First-principles data

O-vacancy defect near the interface of an amorphous SiO2 film on amorphous InGaZnO4 (model #2), 5.4 Å into the amorphous SiO2 from interface 1, total charge 0, reaction: Si-Si + HF → Si-F + H-Si; r2SCAN+rVV10 (remark: one path at one site in one model; not checked against measurements); energy of the initial state with respect to the neutral site plus free HF: -0.62 eV; relative energy of the transition state (zero: separated neutral site and HF gas molecule): 1.34 eV; energy change from the isolated neutral site and gaseous HF to the final state: -1.53 eV